Calculated properties

## monoclinic HfO₂ (P2₁/c), Ti_Hf-C_O complex, charge +1, spin 1/2, on the O site with 3 Hf at a mean 2.08 Å, about C1 symmetry, nucleus: Ti with 1 C at 1.96 Å and 6 O at 1.99 to 2.23 Å, part of the defect, 1.96 Å from the atom with the most spin
DD-PBE0 on HSE06 geometries results
remark: not checked against measurements; this charge is never the stable one
quadrupole coupling eQVzz/h of ⁴⁷Ti: -32.0 MHz

## rutile TiO₂, Mo_Ti, charge -1, spin 3/2, about D2h symmetry, nucleus: Ti with 6 O at 1.90 to 2.01 Å, 2.95 Å from the atom with the most spin, mean of 2 alike
DD-PBE0 on HSE06 geometries results
remark: not checked against measurements
quadrupole coupling eQVzz/h of ⁴⁷Ti: 21.7 MHz

## ZrHfO₄ (Pc), Hᵢ-Ti_Hf complex, polar orthorhombic phase, Hf and Zr in alternate (001) planes, charge -3, spin 1, about C1 symmetry, nucleus: Ti with 7 O at 2.18 to 2.42 Å, part of the defect and with the most spin
DD-PBE0 on HSE06 geometries results
remark: not checked against measurements
quadrupole coupling eQVzz/h of ⁴⁷Ti: -25.3 MHz

## tetragonal SrTiO3 (I4/mcm), W on Ti's site, charge +1, spin 1/2, about C1 symmetry, nucleus: Ti with 6 O at 1.89 to 2.00 Å, 3.92 Å from the atom with the most spin
PBEsol on HSE06 geometries results
remark: not checked against measurements; some of the distortion may be the host's own
quadrupole coupling eQVzz/h of ⁴⁷Ti: 9.20 MHz

## beta-Si₃N₄ (P6₃/m), Ti_Si-Al_Si complex, charge 0, spin 1/2, about C1 symmetry, nucleus: Ti with 4 N at 1.83 to 1.89 Å, part of the defect, 4.48 Å from the atom with the most spin
PBEsol on HSE06 geometries results
remark: not checked against measurements
quadrupole coupling eQVzz/h of ⁴⁷Ti: -21.9 MHz